DFT results

| crystal | case | functional | remark | result |
|---|---|---|---|---|
| the reaction CH3C(O)2CHC(CH2)O* → CH3C(O)2CC(CH2)O* + H* on Mo(111) | - | harmonic transition-state theory on r2SCAN+rVV10//rev-vdW-DF2 | the same calculation in rev-vdW-DF2 missed its lab check on barriers | log10(k1/s⁻¹), forward step, T = 200 °C 5.0; log10(k1/s⁻¹), forward step, T = 300 °C 6.4; log10(k1/s⁻¹), forward step, T = 400 °C 7.4; log10 of the reverse rate constant in s⁻¹ at 300 °C, per site at unit coverages 2.9 |
| reaction Hdmpd* → dmpd* + H* on Ru(10-11) | Hdmpd: 2,4-dimethyl-1,3-pentadiene, dmpd: 2,4-dimethylpentadienyl | harmonic transition-state theory on r2SCAN+rVV10//rev-vdW-DF2 | the same calculation in rev-vdW-DF2 missed its lab check on barriers | log10(k1/s⁻¹), forward step, T = 200 °C 10.0; log10(k1/s⁻¹), forward step, T = 300 °C 10.5; log10(k1/s⁻¹), forward step, T = 400 °C 10.9; log10 of the reverse rate constant in s⁻¹ at 300 °C, per site at unit coverages 3.0; log10 of the fraction of gas-phase collisions with the surface that lead to reaction at 300 °C 0.0 |